Calculated properties

Pt2CuIn (Pmmm, orthorhombic) by DFT (PBEsol) (remark: without LO-TO splitting) → top optical phonon 195 cm-1